| compound | space group | case | functional | remark | result |
|---|---|---|---|---|---|
| ordered In0.5Al0.5Se | P-1 | (110) facet, 14.1 Å film | r2SCAN | - | VBM depth below vacuum 5.07 eV |
| Fe2Pd6Ag | C2/m | - | EAM (force field) | - | softest optical mode frequency at q = 0 (negative if unstable) 73.40 1/cm |
| Hf3Sc3Ru4Ni2 | I4/mmm | - | MACE-MPA-0 (machine-learned potential) | - | K0 154 GPa |
| Sc2In3Ga3N8 | Cm | neutral N monovacancy (V_{N}) (site 8 of 8), 32-atom cell, from the pure elements | r2SCAN | - | formation energy 2.82 eV |
| Sc2NiGa | P4/mmm | (110) facet, 6.8 Å film | HSE06 | doubtful | mean density of states in a window of roughly ±0.2 eV centred on EF 0.431 states/eV per atom |
| MgPtCuIn | F-43m | (110) surface, 6.7 Å film | HSE06 | - | calculated VBM–CBM gap 0.00 eV |
| Cr2SbTe6 | P-31m | - | LDA+SOC | not the ground state | magnetization M 0.50 Bohr magnetons per atom |
| Sc3Zr | P63/mmc | - | r2SCAN+D3(BJ)-ATM | - | mean density of states in a window of roughly ±0.2 eV centred on EF 1.741 states/eV per atom |
| Mo3Co2PtAl2 | Pm | neutral antisite Al on the Mo sublattice (Al_{Mo}) (site 3 of 3), 32-atom cell | PBEsol | - | average outward relaxation of the first-neighbor shell around the defect -0.015 angstrom; largest host-atom relaxation distance 0.143 angstrom |
| half-Heusler TiNiSb | - | Co atom occupying a Ni lattice site (Co_{Ni}), 1 in 8 | r2SCAN | - | cell parameter a 5.904 angstrom; ⟨dNN⟩ (dopant site, 8-fold coordination) 2.535 angstrom; per-atom volume change ΔV/V0 -0.356 % |
| SrNiSi | P213 | - | r2SCAN | - | volume 20.7 Å³/atom |
| Sc7In | Fm-3m | neutral antisite In on the Sc sublattice (In_{Sc}) (next to 2 In and 10 Sc), 32-atom cell | rMS-RPBEl | - | mean density of states in a window of roughly ±0.4 eV centred on EF 1.422 states/eV per atom |
| BiIn2Sb3Te9 | Cm | free-standing 2D crystal, 2 layers | rVV10 | - | VBM depth below vacuum 5.16 eV |
| ordered Sr1.25Ca0.75Ni | P1 | - | PET-OMat-S (machine-learned potential) | - | shear sound speed (polycrystalline) 1.788 km/s; Debye characteristic temperature from elastic data 184.3 K |
| KBH4 | P42/nmc | (100) surface, 9.3 Å film | r2SCAN | - | E_vac − E_CBM 0.61 eV |
| In2BPAs2 | Imm2 | (100) facet, 7.6 Å film | PBEsol | - | E_vac − EF 4.53 eV |
| Fe2Ga2S5 | - | In substituting for Fe in a sheet, 1 in 8 | r2SCAN | not the ground state | spin polarisation near the Fermi level -94.30 %; cell spin magnetic moment 27 Bohr magnetons; largest atomic spin magnetic moment 3.492 Bohr magnetons |
| ordered In0.625Al0.375As | Cm | neutral As monovacancy (V_{As}) (site 5 of 8), 32-atom cell | PBEsol | - | average outward relaxation of the first-neighbor shell around the defect -0.172 angstrom; largest host-atom relaxation distance 0.764 angstrom |
| La4BiAs2Se | P2/m | neutral As vacancy (site 1 of 2), 32-atom cell, from the pure elements | r2SCAN+D3(BJ) | - | formation energy 4.60 eV |
| TiPtPdAu | I-4m2 | - | PBEsol | - | K0 218 GPa |
| VPt4 | I4/m | (101) surface, 9.8 Å film | vdW-DF-cx | - | mean density of states in a window of roughly ±0.2 eV centred on EF 1.146 states/eV per atom |
| MgSc2Pd3 | P4/mmm | neutral Pd monovacancy (V_{Pd}) (next to 4 Mg, 6 Pd and 4 Sc), 24-atom cell | r2SCAN+rVV10 | - | mean density of states in a window of roughly ±0.4 eV centred on EF 0.527 states/eV per atom |
| Cd2Zn4S5Se | R3m | Al substituting for Zn (site 1 of 4), 1 in 16 | HSE06 | - | calculated largest Eg near the Fermi energy 1.502 eV; calculated energy gap between occupied and unoccupied states 0.000 eV |
| 4H-NbSe2 | - | Bi atom occupying a Se lattice site (Bi_{Se}) (site 4 of 4), 1 in 24 | rev-vdW-DF2 | - | energy of substitution 1.75 eV |
| Sc5MnCu4 | P4/mmm | (110) facet, 9.0 Å film | PBEsol | - | surface energy σ 1.37 J/m^2 |
| Cr3Si-type Mo3Si | - | In atom occupying a Si lattice site (In_{Si}), 25% In | LDA | - | mean density of states in a window of roughly ±0.4 eV centred on EF 0.487 states/eV per atom |
| GaAlPAs | P3m1 | (11-20) facet, 5.9 Å film | PBEsol+D3 | - | VBM depth below vacuum 5.55 eV |
| LuFe4Ge2 | P42/mnm | (100) surface, 3.5 Å film | PBEsol | - | magnetization M 0.97 Bohr magnetons per atom |
| TeSe2 | C2 | - | r2SCAN+D3(BJ)+SOC | - | calculated VBM–CBM gap 0.73 eV |
| Nb3S4 | P63/m | Co atom occupying a Nb lattice site (Co_{Nb}), 1 in 12 | HSE06 | doubtful: it includes the strain energy of another functional's geometry | energy of substitution 1.57 eV |
| Y2GeO5 | C2/c | Zn atom occupying a Ge lattice site (Zn_{Ge}), 1 in 4 | DD-RSH-CAM | doubtful | calculated largest Eg near the Fermi energy 3.890 eV |
| CuHg2AlTe4 | Pmn21 | - | PBEsol | - | K0 48 GPa |